DFT results

r²SCANh gives cubic K1 O3 U1 (space group Pm-3m) a net spin moment of 0.20 Bohr magnetons per atom.
DFT (r2SCAN) predicts that CeCoSb2 (space group P4/nmm) (+1.6% biaxial strain in the (110) plane) has a net spin moment of 0.42 Bohr magnetons per atom.
DFT (PBEsol) gives cubic Cu1 Ir1 (space group Pm-3m) a net spin moment of 0.30 Bohr magnetons per atom.
rVV10 predicts that Mn2AlB2 MAB phase (space group Cmmm) (+2% uniaxial strain along [001]) has a net spin moment of 0.17 Bohr magnetons per atom.
GAM predicts that NbV4Co (space group F-43m) has a net spin moment of 0.37 Bohr magnetons per atom.
MVS predicts that tetragonal Fe4 Ga1 Ir2 Sn1 (space group P-4m2) has a net spin moment of 1.53 Bohr magnetons per atom.
DFT (r2SCAN) gives orthorhombic Co2 Fe1 Mn3 Ni6 (space group Pmm2) (+2% biaxial strain in the (001) plane, other dimensions held) (remark: doubtful: it relaxed to a cell whose proportions differ from the given one's by over 8%) a net spin moment of 1.84 Bohr magnetons per atom.
rev-vdW-DF2 gives trigonal Fe1 I1 Y1 (space group P-3m1) (on the lattice of YGaI) a net spin moment of 0.36 Bohr magnetons per atom.
r²SCAN+D3(BJ)+SOC gives monoclinic Ba1 I4 V1 (space group P2/m) a net spin moment of 0.50 Bohr magnetons per atom.
DFT (r2SCAN) predicts that monoclinic Fe3 Ni1 (space group P2/m) has a net spin moment of 2.24 Bohr magnetons per atom.
DFT (r2SCAN) predicts that hexagonal Mn3 Si1 (space group P6_3/mmc) (spins parallel) has a net spin moment of 2.39 Bohr magnetons per atom.
hybrid DFT (HSE06) predicts that monoclinic Mo1 Nb1 Se8 Ti2 (space group Cm) (+1% biaxial strain in the (100) plane) has a net spin moment of 0.09 Bohr magnetons per atom.
LDA+U gives NaFeO6I (space group P312) (at 5 GPa) a net spin moment of 0.44 Bohr magnetons per atom.
M06-SX gives BaIrPtO6 (space group P312) (+1% biaxial strain in the (0001) plane) a net spin moment of 0.33 Bohr magnetons per atom.
DFT (LDA) predicts that orthorhombic Ag1 Al4 Co1 Pt2 (space group Pmmm) has a net spin moment of 0.05 Bohr magnetons per atom.
DFT (PBEsol) gives tetragonal Hf1 S4 V1 (space group I-4) (spins alternating (001) planes) a net spin moment of 0.00 Bohr magnetons per atom.
hybrid DFT (HSE06) predicts that hexagonal As1 Fe1 Hf1 (space group P-62m) (remark: not the ground state) has a net spin moment of 0.88 Bohr magnetons per atom.
hybrid DFT (HSE06) gives CaMn2Bi2 (space group P-3m1) (remark: not the ground state) a net spin moment of 1.97 Bohr magnetons per atom.
HISS gives tetragonal Mn1 Ni4 Pd3 (space group I4/mmm) a net spin moment of 1.08 Bohr magnetons per atom.
vdW-DF2 predicts that CsCl-type PuS has a net spin moment of 2.99 Bohr magnetons per atom.
DFT (r2SCAN) predicts that orthorhombic Cu2 Mn3 Zn3 (space group Immm) has a net spin moment of 1.42 Bohr magnetons per atom.
hybrid DFT (HSE06) predicts that trigonal Fe3 Mn2 Zn4 (space group P-3m1) (at 12 GPa) has a net spin moment of 1.71 Bohr magnetons per atom.
hybrid DFT (HSE06) gives trigonal Co4 Fe2 Mn1 Ni2 (space group P3m1) a net spin moment of 2.04 Bohr magnetons per atom.
DFT (LDA) gives Mn2IrRh2PtAl2 (space group P-4m2) (P-4m2 order with 100% unlike pairs) a net spin moment of 1.10 Bohr magnetons per atom.